Simulation summary

DFT (LDA) gives Cr-doped layered hexagonal GaN (25% of cation sites, layers held flat) (fully relaxed Ga36Cr12N48 supercell, one special quasi-random structure) (remark: not checked against measurements; an electronic state is unsure) a lattice constant a of 3.331 Å and a lattice constant c of 4.415 Å.

DFT-PBEsol predicts that rock salt ZnO with Se on 4.17% of the anion sites (Zn48O46Se2 periodic cell, no epitaxial constraint, relaxed lattice) (remark: not checked against measurements) has a lattice constant a of 4.319 Å.

DFT-PBEsol predicts that anatase TiO2 with 1 Sc for Ti and 1 Sb for Ti in 16 formula units (lowest arrangement found, stress-free, space group Pm, the ideal anatase cell's axes a ≤ b) (remark: not checked against measurements) has a lattice constant a of 3.789 Å, a lattice constant b of 3.793 Å, a lattice constant c of 9.658 Å and a volume per formula unit of 34.70 Å³.

DFT (LDA) gives Lu-substituted rutile TiO2 with interstitial hydrogen (16-f.u. supercell, 1 Lu_Ti, 1 H_i) (most stable of the configurations tested, unstressed P1 structure, axes as in ideal rutile with a ≤ b) (remark: not checked against measurements; the rutile cell can't hold a distortion that may lower it) a lattice constant a of 4.530 Å, a lattice constant b of 4.627 Å, a lattice constant c of 2.950 Å, a volume per formula unit of 30.92 Å³ and a largest deviation of a cell angle from 90° of 0.7 degrees.

r2SCAN+rVV10 predicts that ZnO constrained to the flat-layered hexagonal structure and containing 8.33% Na on a cation basis plus compensating V_O on 4.17% of the O sublattice (fully relaxed Zn44Na4O46 supercell, one special quasi-random structure) (remark: not checked against measurements) has a lattice constant a of 3.450 Å and a lattice constant c of 4.421 Å.

DFT-r2SCAN gives polar orthorhombic (Pca21) ZrO2 with Eu on 6.25% of the cation sites and compensating vacancies on 1.56% of the O sites (fully relaxed Zr30Eu2O63 supercell, one special quasi-random structure) (remark: not checked against measurements) a lattice constant a of 5.294 Å, a lattice constant b of 5.101 Å and a lattice constant c of 5.140 Å.

DFT-PBEsol gives zinc blende AlN with Li on 2.08% of the cation sites and Si on 4.17% of the cation sites (stress-free, one quasi-random Al45Si2LiN48 cell) (remark: not checked against measurements) a lattice constant a of 4.371 Å.

r2SCAN+rVV10 gives planar-constrained hexagonal h-AlN with 4.17% of the cations replaced by Sr and 4.17% by Ge (fully relaxed Al44Sr2Ge2N48 supercell, one special quasi-random structure) (remark: not checked against measurements) a lattice constant a of 3.327 Å and a lattice constant c of 4.224 Å.

DFT-PBEsol gives In-doped layered hexagonal GaN (16.7% of cation sites, layers held flat) (in-plane lattice fixed to that of wurtzite (0001) at -3% biaxial strain, one Ga40In8N48 special quasirandom structure) (remark: not checked against measurements) a lattice constant a of 3.144 Å and a lattice constant c of 6.011 Å.

r2SCAN+rVV10 predicts that rutile TiO2 with 2 Ti replaced by Y and 1 by W in a supercell of 16 formula units (most stable of the configurations tested, unstressed P1 structure, axes as in ideal rutile with a ≤ b) (remark: not checked against measurements; the rutile cell can't hold a distortion that may lower it) has a lattice constant a of 4.627 Å, a lattice constant b of 4.654 Å, a lattice constant c of 3.041 Å, a volume per formula unit of 32.74 Å³ and a largest deviation of a cell angle from 90° of 0.9 degrees.

r2SCAN+rVV10 predicts that halite-structured Al0.75Sc0.25N with a cation-site Hf occupancy of 2.08% and an anion-site C occupancy of 2.08% (fully relaxed Al35Sc12HfCN47 supercell, one special quasi-random structure) (remark: not checked against measurements) has a lattice constant a of 4.189 Å.

DFT-r2SCAN gives layered hexagonal (held flat) AlN with Si on 6.25% of the cation sites and compensating vacancies on 2.08% of the cation sites (clamped to the wurtzite phase's (0001) plane at +3% biaxial strain, one quasi-random Al44Si3N48 cell) (remark: not checked against measurements) a lattice constant a of 3.191 Å and a lattice constant c of 4.265 Å.

DFT (LDA) predicts that AlN in the NaCl (B1) structure containing 8.33% boron and 8.33% lanthanum on the metal sites (fully relaxed Al40B4La4N48 supercell, one special quasi-random structure) (remark: not checked against measurements) has a lattice constant a of 4.170 Å.

DFT-PBEsol predicts that cubic zinc-blende ZnS with 41.7% of the cations substituted by Mg (fully relaxed Zn28Mg20S48 supercell, one special quasi-random structure) (remark: not checked against measurements) has a lattice constant a of 5.478 Å.

DFT-PBEsol predicts that layered hexagonal (held flat) AlN with Fe on 8.33% of the cation sites (stress-free, one quasi-random Al44Fe4N48 cell) (remark: not checked against measurements) has a lattice constant a of 3.313 Å and a lattice constant c of 4.135 Å.

DFT-r2SCAN predicts that planar-constrained hexagonal h-AlN with 16.7% of the cations replaced by Zn and 16.7% by Zr (in-plane lattice fixed to that of wurtzite (0001) at +3% biaxial strain, one Al32Zn8Zr8N48 special quasirandom structure) (remark: not checked against measurements) has a lattice constant a of 3.322 Å and a lattice constant c of 4.485 Å.

DFT-r2SCAN gives wurtzite ZnO with Co on 16.7% of the cation sites (stress-free, one quasi-random Zn40Co8O48 cell) (remark: not checked against measurements) a lattice constant a of 3.236 Å and a lattice constant c of 5.212 Å.

DFT-r2SCAN predicts that rock salt AlN with Mg on 12.5% of the cation sites and Ge on 12.5% of the cation sites (stress-free, one quasi-random Al36Mg6Ge6N48 cell) (remark: not checked against measurements) has a lattice constant a of 4.086 Å.

r2SCAN+rVV10 gives wurtzite-type AlN with beryllium substituted on 4.17% and titanium on 4.17% of the cation sites (fully relaxed Al44Be2Ti2N48 supercell, one special quasi-random structure) (remark: not checked against measurements) a lattice constant a of 3.104 Å and a lattice constant c of 4.955 Å.

DFT-PBEsol predicts that zb-Zn0.67Mg0.33O:Hf with Hf on 4.17% of cation sites and compensating cation vacancies on 4.17% (fully relaxed Zn28Mg16Hf2O48 supercell, one special quasi-random structure) (remark: not checked against measurements) has a lattice constant a of 4.552 Å.

DFT-PBEsol gives Al0.67Sc0.33N with 4.17% of anion sites occupied by P, in the layered hexagonal form held flat (fully relaxed Al32Sc16P2N46 supercell, one special quasi-random structure) (remark: not checked against measurements) a lattice constant a of 3.482 Å and a lattice constant c of 4.273 Å.

r2SCAN+rVV10 gives rock salt AlN with As on 8.33% of the anion sites (Al48N44As4 periodic cell, no epitaxial constraint, relaxed lattice) (remark: not checked against measurements) a lattice constant a of 4.211 Å.

r2SCAN+rVV10 gives perovskite-phase BaTiO3 with Na occupying 2 of the Ba sites and Nb occupying 2 of the Ti sites in 8 formula units (SG Cm, 1 SQS, stress = 0, pseudocubic a ≤ b ≤ c) (remark: not checked against measurements) a lattice constant a of 3.972 Å, a lattice constant b of 3.972 Å, a lattice constant c of 4.041 Å, a volume per formula unit of 63.76 Å³, a mean bond angle at the anions that join octahedra of 172.7 degrees and a largest deviation of a cell angle from 90° of 0.2 degrees.

DFT-PBEsol predicts that perovskite-phase SrZrO3 with Al occupying 1 of the Zr sites and F occupying 1 of the O sites in 8 formula units (stress-free P1 cell, most stable ordering found, pseudocubic frame with a ≤ b ≤ c) (remark: not checked against measurements) has a lattice constant a of 4.051 Å, a lattice constant b of 4.055 Å, a lattice constant c of 4.072 Å, a volume per formula unit of 66.90 Å³, a mean bond angle at the anions that join octahedra of 157.1 degrees and a largest deviation of a cell angle from 90° of 0.2 degrees.